r2SCAN+rVV10 on r2SCAN geometries run on tetragonal MoSi2 [I4/mmm], cleavage along a (001) plane doped with Ir at Mo sites, C11b structure, 2.44 Ir per nm² or 1 per 4 primitive cells of the plane, neutral cell, cut between atomic planes 1.33 Å apart, with Si outermost on both sides (remark: not checked against measurements) finished: change in relaxed work of separation per Ir atom (bulk-to-surface segregation energy, negative if embrittling) = -1.49 eV, relative shift of the relaxed separation work from the pure-crystal value = -10.7 %, relaxed work of separation W_sep (both surfaces combined) = 4.89 J/m^2
r2SCAN run on o-phase Hf0.5Zr0.5O2 MIM stack (TiN(111) electrodes, O excess of 5.6 atoms nm⁻²), Hf atom (bonded to 6 O at 1.91 to 2.25 Å and 1 Cl at 2.42 Å; bonded to the added Cl; 3.0 Å into the orthorhombic Hf0.5Zr0.5O2 from the electrode's outer plane that the polarization points towards) at Cl on O's site (1.5 Å into the orthorhombic Hf0.5Zr0.5O2 from the electrode's outer plane that the polarization points towards) in a stack (remark: one small model of the interface; the oxide has a head-to-head domain wall) finished: Bader partial charge q of hafnium (ground state) = 2.62 e, number of electrons gained by the core-ionized atom in bands within ~1 eV of E_F = 0.84
ωB97X-D3(BJ) run on transition state of the gas-phase ligand exchange PtH2(MeCp)(CH3) + AlH3 → PtH3(MeCp) + AlH2(CH3), singlet path, step 2 of 2 finished: r(Al–C) for the bond made in the reaction = 2.08 Å, Al-C MBO (bond formed on reaction) = 0.72
r2SCAN on HSE06 geometries run on monoclinic O2Zr, defect pair of a La substitutional on Zr and a N substitutional on O (LaZr–NO), charge -1, spin 1/2, on the O site with 4 Zr at a mean 2.21 Å, about C1 symmetry, nucleus: N with 3 Zr at 2.19 to 2.28 Å and 1 La at 2.44 Å, part of the defect and with the most spin (remark: this charge is never the stable one; in a test radical the isotropic part was over 25% off the all-electron value) finished: isotropic part of the nitrogen-14 hyperfine tensor = 41.0 MHz, ¹⁴N anisotropic hyperfine constant b (A∥ = a + 2b) = 36.3 MHz
DD-PBE0 on HSE06 geometries run on zinc-blende InP [F-43m], C on P's site next to C on P's site, charge +1, spin 1/2, about Cs symmetry, nucleus: P with 4 In at 2.54 to 2.60 Å, 2.56 Å from the atom with the most spin, mean of 2 alike (remark: this charge is never the stable one; the isotropic part lacks core polarization) finished: isotropic component of the phosphorus-31 hyperfine tensor = 65.2 MHz, b(³¹P) (A∥ = a + 2b) = 15.1 MHz
RPBE//rev-vdW-DF2 run on reaction EtCpH* → (EtCp)* + H* on Ni/Si-terminated NiSi(111) precovered with 1.9 (EtCp) per nm², 1.54 nm² cell, EtCpH: 1-ethylcyclopentadiene finished: activation barrier for the back reaction starting from separately adsorbed products = 1.35 eV
a collision-limit estimate on PBE0-D3(BJ) run on gas-phase reaction W(CO)5(NMe3) → W(CO)5 + NMe3 (remark: not checked against measurements) finished: log10 of an upper bound on the high-pressure rate constant in s⁻¹ at 200 °C = 2.5, log10 of an upper bound on the high-pressure rate constant in s⁻¹ at 300 °C = 5.3, log10 of an upper bound on the high-pressure rate constant in s⁻¹ at 400 °C = 7.3
r2SCAN run on orthorhombic Ge2Ti (001) [Fddd], C54 structure, axes b < a < c, 17.5 Å slab, cut between atomic planes 2.19 Å apart, with Ti and Ge outermost on both sides, reconstructed in a cell of 5.04 × 8.63 Å, for the Ti atom 0.74 Å below the outermost atom (remark: the slab may have begun to change phase, so it may depend on the thickness) finished: q_Bader = 1.22 e, shortest Ti-Ge interatomic distance = 2.557 Å
PBEsol at r2SCAN's lattice run on bixbyite In2O3 [Ia-3], defect pair of a Mo substitutional on In and an O self-interstitial (Mo(In)–O(i)), charge 0, C1 symmetry finished: O–Mo bond length at the defect = 1.811 Å
PBE0-D3(BJ)/SMD//B3LYP-D4 with 12 explicit outer waters run on formation of [Ge(C3H4O3)(OH)3]⁻ and 2 H2O from [Ge(OH)5]⁻ and C3H6O3 in water, ligand, in any protonation state: L-lactate (remark: not checked against measurements, and ωB97M-V/SMD's mean absolute error on binding constants is 2.5 log units) finished: decadic logarithm of K_eq at 25 °C = 10.4
transition-state theory on r2SCAN+rVV10 run on single Ru adatom on bare rutile TiO2(110) (remark: this method missed its lab check on barriers; the search for paths was incomplete; the adatom is metastable, as it's lower once it enters or rearranges the surface; assumes that the spin changes freely along the path; depends on the slab's thickness) finished: adatom hop rate per path along the easy diffusion direction at 25 °C = 2.1e+08 s⁻¹, adatom hop rate per path along the easy diffusion direction at 100 °C = 1.6e+09 s⁻¹, adatom hop rate per path along the easy diffusion direction at 250 °C = 1.7e+10 s⁻¹, adatom hop rate per path along the easy diffusion direction at 400 °C = 6.1e+10 s⁻¹
rev-vdW-DF2 run on Si3H8* → SiH3SiH2SiH2* + H* on Si-terminated tetragonal WSi2(112) with 9.6 preadsorbed Si atoms/nm², 1.24 nm² cell (remark: not checked against measurements; the surface itself rearranges) finished: reaction energy E_rxn, non-interacting separate adsorbates = -0.87 eV
r2SCAN run on hexagonal Si3Ti5 [P6_3/mcm], Mg substitutional on Ti (MgTi), the lowest of the inequivalent sites finished: atomic magnetic moment of magnesium = 0 μ_B, defect relaxation volume = 3.5 Å^3, shortest Mg-Si interatomic distance = 2.59 Å, shortest Mg-Ti interatomic distance = 3.14 Å
DD-r2SCAN run on argutite (GeO2), W substitutional on Ge (WGe), net spin 0 μB at charge +2 and 1 μB at charge +1 (remark: such values missed their lab check) finished: vertical emission energy for radiative electron capture at charge state +2 = 2.10 eV, vertical photoionization energy for electron emission from charge state +1 = 3.96 eV, vertical emission energy for recombination of a valence band hole with the defect in charge state +1 = 1.04 eV, E_opt (vertical), hole photoionization to the valence band from charge +2 = 2.90 eV
RPBE run on Cu-doped Σ9 (114)[1-10] symmetric tilt grain boundary in bcc W, one solute atom per 0.85 nm² (remark: only its sign in r2SCAN was checked against measurements) finished: Rice-Wang embrittlement energy per solute atom, signed negative for embrittlers and positive for cohesion enhancers, solute not redistributed after cleavage = -1.03 eV
PBEsol with a finer k-mesh on r2SCAN+rVV10 geometries run on short-circuited VN(111)/Zn0.67Mg0.33O(0001)/VN(111) capacitor with a wurtzite film and V-terminated electrodes, 8 cation planes thick, ordered alloy with zigzag chains of the rarer cation, rock-salt VN strained to fit the film, single domain (remark: the same calculation in r2SCAN+rVV10 missed its lab check; an electrode reconstructed; an interface reacted; carriers spilled into the film in r2SCAN+rVV10, so barriers and fields reflect a pinned band edge, not the interface; includes any change in the interface's bonding) finished: Φ_n(P away from electrode) − Φ_n(P toward electrode) = -1.24 eV
optB88-vdW//rev-vdW-DF2 run on reaction Rh(acac)(CO)2* → Rh(CH3C(O)CHC(CH2)O)(CO)2* + H* on Rh(211) precovered with 11.2 B per nm², 1.78 nm² cell, acac: acetylacetonate (remark: the same calculation in rev-vdW-DF2 missed its lab check on clean surfaces' barriers) finished: transition-state energy referenced to the vapour-phase reactant = -2.71 eV
HSE06 (partly with r2SCAN force constants) + T-matrix and Boltzmann transport run on rhombohedral GaInO4Zn [R3m], B at an interstitial site (B(i)), ordered model, charge +3, no free-carrier scattering, 1e20 defects/cm³, averaged over directions (remark: the same calculation in r2SCAN missed its lab check on dopants that give free carriers; the defect's scattering is probably a little low; the real, disordered material conducts heat much less well) finished: κ_L (300 K, massless defect, IFC perturbation only) = 14.4 W m-1 K-1
PBE0-D3(BJ)/SMD//B3LYP-D4 run on aqueous cleavage of the Si-O bond of Si(OH)3-OH by HF2⁻ with NH4⁺, 3 further explicit waters, etchant at 1 mol/L, its parts already together, associative path (remark: this method missed its lab check) finished: free energy of intermediate 1 (adduct) at 25 °C with respect to the separated reactants = 30.9 kJ mol⁻¹
PBEsol on HSE06 geometries run on beta-Ga2O3 [C2/m], Sn on Ga's site next to interstitial O, charge 0, spin 1/2, on the Ga site with 6 O at a mean 2.00 Å, about C1 symmetry, nucleus: Ga with 5 O at 1.83 to 2.22 Å, 2.22 Å from the atom with the most spin (remark: this charge is never the stable one; the isotropic part lacks core polarization) finished: Fermi contact term for ⁶⁹Ga = -47.4 MHz, ⁶⁹Ga anisotropic hyperfine parameter b (A∥ = a + 2b) = -0.76 MHz
harmonic transition-state theory on optB88-vdW//rev-vdW-DF2 run on Ir(CH2CHCH2)3(a) → Ir(CH2CHCH2)2(CH2CCH2)(a) + H(a) on the Ir(211) surface with a preadsorbed hydrogen density of 5.5 atoms/nm², 1.82 nm² cell (remark: the same calculation in rev-vdW-DF2 missed its lab check on clean surfaces' barriers; any barrier to entering the layer is left out; may be too fast, as any rise to the separated fragments isn't counted) finished: log10 of the reactive uptake coefficient at 300 °C, excluding site blocking by the layer = 0.0
PBEsol run on zinc blende polymorph of Al0.67Sc0.33N with an anion-site P fraction of 4.17%, stress-free, one quasi-random Al32Sc16P2N46 cell (remark: not checked against measurements) finished: E − E_wz = 98.6 meV per formula unit
r2SCAN+rVV10 run on Al2SiO5 in non-crystalline form, reaction Si-O + H2 → Si-H + H-O of one molecule with one Si-O bond, at one 1.57 Å bond picked for a low transition state, with the attacked Si bonded to 4 O, and the leaving O to 1 Si and 1 Al at an angle of 147° to the bond (remark: a learned potential made the glass) finished: calculated Γ-point band gap of the cell before the molecule is introduced = 4.53 eV, calculated supercell band gap at Γ with the unreacted molecule nearby = 4.64 eV
r2SCAN run on amorphous InGaZnO_x (In/Ga/Zn molar ratio 4/1/1), In atom (bonded to 6 O; 3.80 Å from the defect) at an O vacancy (charge 0; the missing O was bonded to 2 In, 1 Ga and 1 Zn; nearest metals Zn at 1.7 Å, Ga at 1.7 Å, In at 2.4 Å, In at 2.4 Å and Ga at 3.3 Å) (remark: such values missed their lab check, which had only other elements; a learned potential made the glass) finished: ¹¹⁵In quadrupole coupling C_Q (eQV_zz/h) = -183 MHz, asymmetry η_Q of the quadrupole coupling tensor = 0.07
r2SCAN+rVV10 run on a free-standing (10-10) film of 6 cation layers cut from wurtzite (P63mc) ZnO, 2×1 cell, bare, doped with 1 In for Zn and 1 N for O per 34 Å² cell, dopants in the second cation layer (remark: not checked against measurements) finished: average bond-vector distortion on doping, cation layer 1 counted from the dopant side = 0.07 Å, average bond-vector distortion on doping, cation layer 2 counted from the dopant side = 0.10 Å, average bond-vector distortion on doping, cation layer 3 counted from the dopant side = 0.06 Å, average bond-vector distortion on doping, cation layer 4 counted from the dopant side = 0.01 Å, average bond-vector distortion on doping, cation layer 5 counted from the dopant side = 0.01 Å, average bond-vector distortion on doping, cation layer 6 counted from the dopant side = 0.00 Å
r2SCAN on HSE06 geometries run on HfO4Zr [Pc], defect pair of a F substitutional on O and a La substitutional on Zr (FO–LaZr), polar orthorhombic phase, Hf and Zr in alternate (001) planes, charge -1, spin 1/2, on the O site with 1 Hf and 2 Zr at a mean 2.11 Å, about C1 symmetry (remark: this charge is never the stable one) finished: summed spin population Σρ(F) = 0.02 electrons, summed spin population Σρ(Hf) = 0.12 electrons, summed spin population Σρ(La) = 0.00 electrons, summed spin population Σρ(O) = 0.28 electrons, summed spin population Σρ(Zr) = 0.58 electrons
r2SCAN+rVV10 run on tetragonal AlGaSb2 [P-4m2], Ca substitutional on Al (CaAl), an ordered alloy finished: number of unpaired electrons in the 0 charge state = 1, number of unpaired electrons in the -1 charge state = 0.0, on-site magnetic moment of Ca in the 0 charge state, integrated over the PAW sphere = 0.01 μ_B
r2SCAN+rVV10 on r2SCAN geometries run on initially bare MgO(100) surface with O replaced by 2 Cl (5.7 per nm²), recoil ejection of MgCl from the surface, kick along the outward normal to the group MgCl as a whole with ligands that it shared with its neighbours, which has 5 Mg-Cl and 1 Cl-Mg bonds to the surface and whose Mg lies 1.42 Å below the highest atom, 1.41 nm² cell at 0 K (remark: not checked against measurements) finished: unrelaxed removal energy of neutral MgCl (all atoms fixed) = 7.79 eV
binary-encounter-Bethe (BEB) theory on G0W0 levels//ωB97X-D3(BJ) run on gaseous O3, name: ozone (remark: not checked against measurements; spin-contaminated) finished: total ionisation cross section σ_ion for 200 eV electrons = 3.99 Å², total ionisation cross section σ_ion for 500 eV electrons = 2.59 Å², total ionisation cross section σ_ion for 1000 eV electrons = 1.64 Å²
HSE06 run on CaF2 [Fm-3m], O on F's site next to interstitial F, in its lowest form at each charge (remark: the spin is unsure; not checked against measurements) finished: ΔE_f (q = 0) at a hydrostatic volume change ΔV/V_0 = -1.5% = 75 meV, ΔE_f (q = 0) at a hydrostatic volume change ΔV/V_0 = +1.5% = -73 meV, formation energy shift for q = 0 under -2% in-plane biaxial strain on (001), energetically preferred orientation = 146 meV, formation energy shift for q = 0 under +2% in-plane biaxial strain on (001), energetically preferred orientation = -147 meV, ΔE_form (-1% strain, uniaxial stress ∥ [110], q = 0, most stable orientation) = 7 meV, ΔE_form (+1% strain, uniaxial stress ∥ [110], q = 0, most stable orientation) = -30 meV
HSE06 run on m-HfO2, defect pair of an In substitutional on Hf and a Nb substitutional on Hf (InHf–NbHf), in its lowest form at each charge (remark: the supercell may bias an open shell's anisotropy; not checked against measurements) finished: lowest principal value of the elastic dipole tensor for q = +1, E_F = E_VBM (positive = expansive) = -4.8 eV, intermediate principal double-force moment of the defect (elastic dipole, positive = expansive), charge +1, Fermi level at the top of the valence band = 1.8 eV, largest elastic dipole eigenvalue at charge +1, Fermi energy at the valence-band maximum (positive if the lattice expands) = 2.7 eV
ωB97M-V/SMD//B3LYP-D4 run on reaction in which H2SO5 in water oxidizes the germanium–silicon bond of the SiGe model cluster Ge(SiH3)2(OH)-SiH3, 3 further explicit waters, etchant at 1 mol/L, its parts already together, one-step oxidation (remark: this method missed its lab check) finished: E_el(reactant complex) − E_el(separated reactants) = -49.4 kJ mol⁻¹, electronic energy of the transition state relative to the separated reactants (Ge-O forms, Si-O forms, Ge-Si breaks, O-O breaks and 2 H transfers) = 19.9 kJ/mol, product complex (PC) electronic energy relative to infinitely separated reactants = -506.5 kJ mol⁻¹